Q: What does r²SCAN+rVV10 give for rhombohedral Mn₃FeS₆ in R3̄?
A: The atomic volume is 17.3 Å3/atom.

Q: What does HSE06 give for orthorhombic ScVO₃ in Ibca?
A: The atomic volume is 11.1 Å3/atom.

Q: What does r²SCAN give for orthorhombic ZrTaN₃ in Pnma?
A: The atomic volume is 10.7 Å3/atom.

Q: What does r²SCAN0 give for triclinic La₄NiSi₅O₁₈ in P1?
A: The atomic volume is 14.2 Å3/atom.

Task: estimate the r²SCAN result for LaCu3Si2 in C2/m.
Answer: atomic volume 16.4 Å3/atom

Q: What does r²SCAN give for CsK3Li12Si4O16 in I4/m?
A: The atomic volume is 11.1 Å3/atom.

Q: What does r²SCAN give for monoclinic Hf₁₅MoO₃₂ in Cm?
A: The atomic volume is 9.9 Å3/atom.

Task: estimate the r²SCAN+rVV10 result for cubic Ba₆ZrO₈ in Fm3̄m.
Answer: atomic volume 20.6 Å3/atom

Q: What does r²SCAN give for Dy3U2Ru4 in I4/mmm?
A: The atomic volume is 19.5 Å3/atom.

Task: estimate the r²SCAN result for hexagonal CrRu₃ in P6₃/mmc.
Answer: atomic volume 13.4 Å3/atom

Task: estimate the r²SCAN result for tetragonal Pd₂Be in I4/mmm.
Answer: atomic volume 12.4 Å3/atom

Task: estimate the OFR2 result for cubic Ti₄C₃N in Pm3̄m.
Answer: atomic volume 9.9 Å3/atom